Crystal	Space group	Method	V/N [Å^3/atom]
orthorhombic Na₂PPt	Cmcm	PBEsol	19.9
tetragonal Ge₂LaRh₂	I4/mmm	r2SCAN	18.8